Calculations on Mo3VS8 (space group Pmm2) (+1% biaxial strain in the (010) plane) with r²SCAN yield an electronic density of states near the Fermi level (within about 0.4 eV) of 0.227 states/eV per atom.

With PBEsol, we obtain for Ba2Mn2Sb2O (space group P6_3/mmc) an electronic density of states near the Fermi level (within about 0.4 eV) of 0.483 states/eV per atom, a spin polarisation of the electronic states near the Fermi level of -43.99 % and a largest on-site spin moment of 4.053 Bohr magnetons.

Calculations on Hf6C5 (space group C2/m) (+2.4% biaxial strain in the (001) plane, other dimensions held) with PBEsol yield an electronic density of states near the Fermi level (within about 0.4 eV) of 0.243 states/eV per atom, a strain energy Es of 22.73 meV atom⁻¹ and a mean biaxial stress (tension positive) of 11.29 GPa.

With r²SCAN+rVV10, we obtain for TiMo3S8 (space group P-6m2) (-3% biaxial strain in the (0001) plane, other dimensions held) (remark: doubtful: the average over energy may be far from the value at the Fermi level itself, and can even change the other way) an electronic density of states near the Fermi level (within about 0.4 eV) of 0.113 states/eV per atom.

Calculations on MgCr4O8 (space group F-43m) (spins ferromagnetic) with AM05 yield an electronic density of states near the Fermi level (within about 0.4 eV) of 0.513 states/eV per atom, a spin polarisation of the electronic states near the Fermi level of 99.47 % and a largest on-site spin moment of 2.504 Bohr magnetons.

Calculations on hexagonal pentaniobium trisilicide with PBE (remark: doubtful: the average over energy may be far from the value at the Fermi level itself, and can even change the other way) yield an electronic density of states near the Fermi level (within about 0.4 eV) of 0.687 states/eV per atom.

Calculations on Fe2NiB (space group I-4) (+1% biaxial strain in the (001) plane) with PBEsol yield an electronic density of states near the Fermi level (within about 0.4 eV) of 0.908 states/eV per atom, a spin polarisation of the electronic states near the Fermi level of -23.38 %, a largest on-site spin moment of 1.944 Bohr magnetons and a mean biaxial stress (tension positive) of 4.399 GPa.

With PBE, we obtain for ZrWGe4 (space group P2) (+1.5% biaxial strain in the (001) plane) an electronic density of states near the Fermi level (within about 0.4 eV) of 0.373 states/eV per atom, a strain energy Es of 7.230 meV atom⁻¹ and a mean biaxial stress (tension positive) of 4.600 GPa.

Calculations on FeSbS4 (space group Cm) (+6.75% shear strain between [010] and [001]) with LDA yield an electronic density of states near the Fermi level (within about 0.4 eV) of 0.779 states/eV per atom and a largest on-site spin moment of 1.621 Bohr magnetons.

Calculations on TiTaMoCo9 (space group P4mm) with PBEsol yield an electronic density of states near the Fermi level (within about 0.4 eV) of 1.044 states/eV per atom.

With r²SCAN+rVV10, we obtain for W3ReS4Se4 (space group P3m1) an electronic density of states near the Fermi level (within about 0.4 eV) of 0.225 states/eV per atom.

With LDA, we obtain for Pb8C7Ge (space group P3m1) (at 2 GPa) an electronic density of states near the Fermi level (within about 0.4 eV) of 0.201 states/eV per atom.

Calculations on Ti3Nb3Al2C4 (space group P3m1) (+1.5% biaxial strain in the (0001) plane) with PBEsol yield an electronic density of states near the Fermi level (within about 0.4 eV) of 0.330 states/eV per atom, a strain energy Es of 6.347 meV atom⁻¹ and a mean biaxial stress (tension positive) of 5.388 GPa.

With PBEsol, we obtain for LiPdGaCl6 (space group P-31c) (remark: doubtful: a missing or small moment may come from starting with too little spin, or none) an electronic density of states near the Fermi level (within about 0.4 eV) of 0.482 states/eV per atom.

With PBEsol, we obtain for AuZn (space group Pm-3m) (on the lattice of MnZn) an electronic density of states near the Fermi level (within about 0.4 eV) of 0.219 states/eV per atom.

Calculations on CoIn3 (space group P4_2/mnm) with PBEsol yield an electronic density of states near the Fermi level (within about 0.4 eV) of 0.436 states/eV per atom.

Calculations on SnSiC2 (space group P3m1) with SCAN yield an electronic density of states near the Fermi level (within about 0.4 eV) of 0.150 states/eV per atom.

With PBE, we obtain for ordered Ta0.5Nb0.5C (space group P-6) (at 4 GPa) an electronic density of states near the Fermi level (within about 0.4 eV) of 0.571 states/eV per atom.

With LAK, we obtain for ordered Hf0.25Ti0.75Si (space group P2_1/m) an electronic density of states near the Fermi level (within about 0.4 eV) of 0.335 states/eV per atom.

Calculations on VNi3Si8 (space group Cmmm) with RPBE yield an electronic density of states near the Fermi level (within about 0.4 eV) of 0.451 states/eV per atom.

Calculations on HfRe (space group P-6m2) (on the lattice of HfMn) with PBE yield an electronic density of states near the Fermi level (within about 0.4 eV) of 1.131 states/eV per atom.

With WC, we obtain for Zr4Nb2C3N3 (space group P3m1) an electronic density of states near the Fermi level (within about 0.4 eV) of 0.298 states/eV per atom.

With r²SCAN, we obtain for TiIr2NbO8 (space group Cmmm) an electronic density of states near the Fermi level (within about 0.4 eV) of 0.287 states/eV per atom.

Calculations on C14 HfAl2 (-0.8% biaxial strain in the (0001) plane) with r²SCAN+rVV10 yield an electronic density of states near the Fermi level (within about 0.4 eV) of 0.303 states/eV per atom.

Calculations on InB5As6 (space group Amm2) (at 1.5 GPa) with LDA yield an electronic density of states near the Fermi level (within about 0.4 eV) of 0.105 states/eV per atom.

Calculations on Hf3Mo3C2N4 (space group P-3m1) (at 20 GPa) with PBE yield an electronic density of states near the Fermi level (within about 0.4 eV) of 0.418 states/eV per atom.

With PBE+D3(BJ), we obtain for VW2NbS8 (space group Pmm2) (+2% uniaxial strain along [100]) an electronic density of states near the Fermi level (within about 0.4 eV) of 0.301 states/eV per atom, a spin polarisation of the electronic states near the Fermi level of -16.32 %, a largest on-site spin moment of 0.839 Bohr magnetons, a strain energy Es of 3.906 meV atom⁻¹ and a σ (uniaxial, tension positive) of 3.672 GPa.

With PBEsol, we obtain for ordered Ta1.5Nb1.5VN4 (space group P3m1) (-3% uniaxial strain along [11-20]) an electronic density of states near the Fermi level (within about 0.4 eV) of 0.122 states/eV per atom, a strain energy Es of 17.20 meV atom⁻¹ and a σ (uniaxial, tension positive) of -18.65 GPa.

With r²SCAN, we obtain for SnFeGe (space group Ima2) (spins alternating (001) planes) an electronic density of states near the Fermi level (within about 0.4 eV) of 0.260 states/eV per atom and a largest on-site spin moment of 2.155 Bohr magnetons.

With PBEsol, we obtain for Mg2Cu (space group Fddd) (+2% uniaxial strain along [010], other dimensions held) an electronic density of states near the Fermi level (within about 0.4 eV) of 0.347 states/eV per atom, a strain energy Es of 2.180 meV atom⁻¹ and a σ (uniaxial, tension positive) of 2.045 GPa.

Calculations on molybdenum dioxide (space group Fd-3m) (on the lattice of MnO2) with revTPSS yield an electronic density of states near the Fermi level (within about 0.4 eV) of 0.564 states/eV per atom.

With WC, we obtain for ScAuGe (space group P4_222) an electronic density of states near the Fermi level (within about 0.4 eV) of 0.696 states/eV per atom.